We ran r2SCAN+rVV10 on Ca5In2Bi6 [Pbam] and found that its formation energy is -0.78 eV per atom.

We ran r2SCAN+rVV10 on C8H8N6O12 [P-1] and found that its formation energy is -0.28 eV per atom.

When KLaCdBr6 [P-31c] is calculated with r2SCAN+rVV10, the formation energy is -1.76 eV per atom.

We ran r2SCAN+rVV10 on C11H18O4 [P-1] and found that its formation energy is -0.36 eV per atom.